## HfO2:Er (Pca2₁, 6.25% cation-site substitution, 1.56% of O sites vacant for charge balance), biaxially strained (0%) (111) film, single Hf30Er2O63 SQS, coherent polarization reversal, O-crossing path through Pbcm (cation planes traversed)
HSE06 on r²SCAN+rVV10 geometries results
remark: 4f levels left out
computed E_gap (at the transition state): 4.84 eV

## HfO2:Gd (Pca2₁, 6.25% cation-site substitution, 1.56% of O sites vacant for charge balance), (001) layer, 0% biaxial strain, one quasi-random Hf30Gd2O63 structure, lowest polarization-inversion path found with no constraint on the path, 32 formula units
HSE06 on r²SCAN+rVV10 geometries results
remark: 4f levels left out
computed E_gap (at the transition state): 5.25 eV

## HfO2:Sr (Pca2₁, 3.12% cation-site substitution, 1.56% of O sites vacant for charge balance), (001) film with εxx = εyy = +2% in the film plane, one Hf31SrO63 SQS supercell, all polar units switched together via the tetragonal phase
HSE06 on r²SCAN+rVV10 geometries results
remark: the tetragonal structure is no minimum here, so the path may pass by others
computed E_gap (at the transition state): 5.74 eV

## barium and tantalum co-doped Hf0.5Zr0.5O2, antipolar orthorhombic phase (Pbca), at 6.25% and 12.5% of cation sites, respectively, fully relaxed Hf13Zr13Ta4Ba2O64 supercell, one special quasi-random structure
HSE06 on r²SCAN+rVV10 geometries results
remark: not checked against measurements
computed E_gap (counting any defect levels): 4.46 eV

## two GaSe-type Ga2SSe layers, Se-Ga-Ga-S (from the bottom) on S-Ga-Ga-Se (from the bottom), AbbA CbbC stacked, bottom-up stacking notation, uppercase anions
HSE06 on r²SCAN+rVV10 geometries results
remark: not checked against measurements
computed E_gap: 2.66 eV

## layered hexagonal (held flat) ZnO with Sc on 12.5% of the cation sites and compensating vacancies on 6.25% of the cation sites, stress-free, one quasi-random Zn39Sc6O48 cell
r2SCAN results
remark: the same calculation in HSE06 missed its lab check
computed E_gap (counting any defect levels): 1.86 eV

## lutetium-doped wurtzite GaN (33.3% of cation sites), biaxially strained (0%) (0001) film, single Ga32Lu16N48 SQS, coherent polarization reversal through the layered hexagonal phase
HSE06 on r²SCAN+rVV10 geometries results
computed E_gap (at the transition state): 2.71 eV

## rock-salt MgO with 8 Zn for Mg in 16 formula units, one quasi-random cell, stress-free, space group P1
HSE06 on r²SCAN+rVV10 geometries results
remark: not checked against measurements
computed E_gap: 3.94 eV

## Ca4Zr3O10 member of the Ruddlesden-Popper homologous series, (001) epitaxial film at a biaxial misfit strain of -2%, P21/c phase
PBEsol results
remark: not checked against measurements; the Ruddlesden-Popper cell can't hold tilts that may lower it
computed E_gap: 4.11 eV

## ZrO2:(Mg,Nb) in the polar Pca2₁ phase, on 6.25% and 12.5% of cation sites respectively, σ = 0, Zr26Nb4Mg2O64 SQS (one configuration), lowest path found for P reversal of 32 f.u., no constraint on the path
HSE06 on r²SCAN+rVV10 geometries results
computed E_gap (at the transition state): 4.61 eV

## wurtzite-type AlN doped with silicon on 4.17% of the cation sites and carbon on 4.17% of the anion sites, stress-free, one Al46Si2C2N46 SQS, homogeneous ferroelectric reversal along the path through the layered-hexagonal nonpolar reference
HSE06 on r²SCAN+rVV10 geometries results
computed E_gap (at the transition state): 4.49 eV

## wurtzite GaN with Be on 4.17% of the cation sites and Hf on 4.17% of the cation sites, stress-free, one quasi-random Ga44Be2Hf2N48 cell
r2SCAN results
remark: the same calculation in HSE06 missed its lab check
computed E_gap (counting any defect levels): 2.43 eV